| Compound | System | Theory | Remark | Result |
|---|---|---|---|---|
| amorphous Ga$_2$O$_3$ (a-Ga$_2$O$_3$) | Ga atom (bonded to 4 O at 1.82 to 1.87 Å) (the 2nd highest in coupling of 3 such), defect-free, melt-quenched sample 2 | r²SCAN with semicore states | such values missed their lab check; a learned potential made the glass | ⁷¹Ga quadrupole coupling C_Q (eQV_zz/h) -14.9 MHz |
| InGaZnO$_4$ in a low-density amorphous state at 5.53 g/cm³ | Ga atom (bonded to 4 O; 3.69 Å from the defect) at an O vacancy (charge 0; the missing O was bonded to 1 In, 1 Ga and 1 Zn; nearest metals Ga at 1.5 Å, Zn at 1.7 Å, In at 2.1 Å, Ga at 2.8 Å and Ga at 3.3 Å) | DFT (r2SCAN) | such values missed their lab check; a learned potential made the glass | ⁷¹Ga quadrupole coupling C_Q (eQV_zz/h) -13.6 MHz; quadrupolar asymmetry 0.75 |
| a-InGaZnO (In:Ga:Zn = 1:3:2) | Ga atom (bonded to 4 O at 1.80 to 1.92 Å), defect-free, melt-quenched sample 2 | LAK on r²SCAN geometries | such values missed their lab check; a learned potential made the glass | ⁷¹Ga quadrupole coupling C_Q (eQV_zz/h) -19.7 MHz |
| a-InGaZnO (In:Ga:Zn = 1:1:2) | Ga atom (bonded to 5 O; 3.56 Å from the defect) at interstitial H (charge -1; as H on metal; nearest metals Ga at 1.6 Å, Zn at 2.1 Å, Zn at 3.0 Å, In at 3.2 Å and Zn at 3.3 Å) | LAK on r²SCAN geometries | such values missed their lab check; a learned potential made the glass; usually not the lowest form at this charge; includes a lasting rearrangement of the glass | ⁷¹Ga quadrupole coupling C_Q (eQV_zz/h) 17.5 MHz |
| amorphous indium-gallium oxide (1:2 In:Ga) | Ga atom (bonded to 4 O; to 5 O without the defect; 3.27 Å from the defect) at an O vacancy holding two H (charge 0; as two H on metals; the missing O was bonded to 1 In and 2 Ga; nearest metals Ga at 1.9 Å, In at 2.4 Å, In at 3.1 Å, Ga at 3.3 Å and Ga at 3.4 Å) | DFT (r2SCAN) | such values missed their lab check; a learned potential made the glass; includes a lasting rearrangement of the glass | ⁷¹Ga quadrupole coupling C_Q (eQV_zz/h) 14.3 MHz; quadrupolar asymmetry 0.84 |
| amorphous In-Ga-Zn oxide (In:Ga:Zn = 2:2:1) | Ga atom (bonded to 4 O; 2.84 Å from the defect) at interstitial H (charge -1; as H on metal; nearest metals Ga at 1.8 Å, In at 1.9 Å, Ga at 2.8 Å, In at 3.1 Å and In at 3.3 Å) | HSE06 on r²SCAN geometries | such values missed their lab check; a learned potential made the glass; usually not the lowest form at this charge | ⁷¹Ga quadrupole coupling C_Q (eQV_zz/h) -19.9 MHz |
| amorphous indium-gallium oxide (1:1 In:Ga) | Ga atom (bonded to 5 O at 1.90 to 1.99 Å), defect-free, melt-quenched sample 2 | HSE06 on r²SCAN geometries | such values missed their lab check; a learned potential made the glass | ⁷¹Ga quadrupole coupling C_Q (eQV_zz/h) 14.3 MHz |
| amorphous gallium-zinc oxide (1:2 Ga:Zn) | Ga atom (bonded to 4 O at 1.82 to 1.92 Å), defect-free, melt-quenched sample 1 | LAK on r²SCAN geometries | such values missed their lab check; a learned potential made the glass | ⁷¹Ga quadrupole coupling C_Q (eQV_zz/h) 15.9 MHz |
| a-InGaZnO (In:Ga:Zn = 2:1:3) | Ga atom (bonded to 4 O at 1.82 to 1.85 Å), defect-free, melt-quenched sample 1 | DFT (r2SCAN) | such values missed their lab check; a learned potential made the glass | ⁷¹Ga quadrupole coupling C_Q (eQV_zz/h) 16.9 MHz; quadrupolar asymmetry 0.46 |
| a-InGaZnO (In:Ga:Zn = 2:1:1) | Ga atom (bonded to 5 O; 3.19 Å from the defect) at interstitial H (charge -1; as H on metal; nearest metals In at 1.9 Å, In at 2.0 Å, Ga at 3.2 Å, Ga at 3.3 Å and In at 3.3 Å) | LAK on r²SCAN geometries | such values missed their lab check; a learned potential made the glass; usually not the lowest form at this charge | ⁷¹Ga quadrupole coupling C_Q (eQV_zz/h) 9.2 MHz |
| a-InGaZnO (In:Ga:Zn = 1:2:1) | Ga atom (bonded to 5 O at 1.85 to 2.09 Å), defect-free, melt-quenched sample 3 | LAK on r²SCAN geometries | such values missed their lab check; a learned potential made the glass | ⁷¹Ga quadrupole coupling C_Q (eQV_zz/h) 16.5 MHz |
| amorphous indium-gallium oxide (1:5 In:Ga) | Ga atom (bonded to 4 O; 3.87 Å from the defect) at an O vacancy (charge +2; the missing O was bonded to 1 In and 2 Ga; nearest metals Ga at 2.0 Å, In at 2.4 Å, Ga at 2.5 Å, Ga at 3.4 Å and Ga at 3.7 Å) | HSE06 on r²SCAN geometries | such values missed their lab check; a learned potential made the glass; the structure isn't a minimum in HSE06; includes a lasting rearrangement of the glass; the sign means little, as η is near 1 | ⁷¹Ga quadrupole coupling C_Q (eQV_zz/h) 22.4 MHz |
| a-InGaZnO (In:Ga:Zn = 1:1:4) | Ga atom (neighbours O at 1.83, 1.83 and 1.85 Å; H at 1.69 Å; nearest metal Zn at 2.91 Å; 1.69 Å from the defect) at an O vacancy holding two H (charge +2; as one H on metal and a hydroxyl; the missing O was bonded to 1 Ga and 2 Zn; nearest metals Ga at 1.8 Å, Zn at 1.9 Å, Zn at 2.9 Å, Ga at 3.3 Å and Zn at 3.4 Å) | LAK on r²SCAN geometries | such values missed their lab check; a learned potential made the glass | ⁷¹Ga quadrupole coupling C_Q (eQV_zz/h) 11.7 MHz; quadrupolar asymmetry 0.41 |
| a-InGaZnO (In:Ga:Zn = 1:3:6) | Ga atom (bonded to 4 O; 3.75 Å from the defect) at interstitial H (charge +1; as a hydroxyl; nearest metals Ga at 2.4 Å, Zn at 2.4 Å, Ga at 2.6 Å, In at 2.9 Å and Ga at 3.1 Å) | DFT (r2SCAN) | such values missed their lab check; a learned potential made the glass | ⁷¹Ga quadrupole coupling C_Q (eQV_zz/h) -24.0 MHz; quadrupolar asymmetry 0.10 |